formula; case; theory; remark; Ga segregation energy relative to the film center, negative when favorable [eV per Ga]
M-phase (P21/c) ZrO2 (001) film with 6 layers of metal ions and vacuum on both sides; (2×1) slab cell, clean, 2 Ga-for-Zr substitution and 1 V_O per 54 Å² surface unit cell, dopants in the surface cation plane; r2SCAN+rVV10; "this method missed its lab check; the doped film is only metastable with the dopants in the middle"; -0.954